Computed values

RPBE on r²SCAN geometries run on palladium silicide Pd2Si (space group P-62m), solute Ta atoms, element-rich limits at μi = μi(pure element) or where a vacancy formation energy reaches zero, other compounds neglected (remark: the same calculation in r2SCAN missed its lab check) finished: equilibrium Ea for Pd-vacancy-assisted diffusion from the ground-state site, Pd-rich = 4.23 eV, Q (V_Pd mechanism, equilibrium, Si-rich, from the most stable site) = 1.81 eV